ZrTiGe2O8 (space group Immm, No. 71), under 2.5 GPa; r²SCAN; lowest Γ-point phonon frequency excluding acoustic modes (imaginary reported as negative): 64.62 cm⁻¹
NbCoNiSi2 (space group F222, No. 22); AM05; magnetic moment per atom: 0.0 μB/atom
Sc3O (space group P6322); LDA; mean density of states in a window of roughly ±0.2 eV centred on EF: 1.467 states/eV per atom
SrSn3Se4 (space group Cmmm, No. 65); MS2; calculated band-gap energy: 0.0 eV